First-principles data

| crystal | space group | theory | energy of formation [eV per atom] |
|---|---|---|---|
| LiCaGaF6 | P312 | r2SCAN | -3.44 |